DFT results

crystal  symmetry  system  expt.  theory  remark  VBM depth below vacuum [eV]
rhombohedral Se$_{2}$SnZn  R3m  2D sheet, 1-layer  -  rev-vdW-DF2  doubtful  6.37
Cl$_{2}$Cu$_{2}$P$_{2}$W  -  substitutional tantalum on the tungsten site in a sheet, 1 in every 4 substituted  -  GGA-PBEsol  doubtful  4.38
ordered GaSe$_{0.625}$S$_{0.375}$  -  2D sheet  -  r2SCAN meta-GGA  -  6.19
trigonal As$_{2}$Ga$_{3}$Sb  P3m1  (11$\bar{2}$0) surface, 8.2 Å thick  -  GGA-PBEsol  -  4.79
tetragonal MoO$_{6}$RuSr$_{2}$  I4/m  (100) surface, 11.2 Å thick  -  GGA-PBEsol  -  4.08
orthorhombic OsSe$_{2}$  Pnnm  (010) surface, 6.0 Å thick  -  PW91  -  5.04
hexagonal As$_{2}$Hf$_{3}$S$_{3}$  P$\bar{6}$2m  (10$\bar{1}$0) surface, 6.2 Å thick  -  GGA-PBEsol  -  3.67
ordered GaS$_{0.5}$Se$_{0.5}$  -  2D sheet  -  r2SCAN meta-GGA  doubtful  6.42
MgO  Fm-3m  (110) surface, 10.4 Å film  MgO (Fm-3m): ionisation energy = 6.7 eV (MIES)  HSE06@PBE  -  5.98
rutile GeO$_{2}$  -  (101) surface, 9.7 Å thick  -  TPSS  -  7.40
hafnon (HfO$_{4}$Si)  -  (110) surface, 9.3 Å thick  -  PW91  -  7.96
monoclinic ordered Sb$_{2}$S$_{1.5}$Te$_{1.5}$  C2/m  (010) surface, 4.1 Å thick  -  r2SCAN meta-GGA  -  5.04